Computed values

Calculations on BaMg3Te4 in Pm-3m with r2SCAN (remark: doubtful: the cell and its end members may not have kept one structure) yield an alloy formation enthalpy from the Fm-3m parent compounds BaTe and MgTe of 245.6 meV atom⁻¹.
With PBEsol, we obtain for RbKH2Cl4 in I422 a volume per atom of 24.5 Å³ per atom.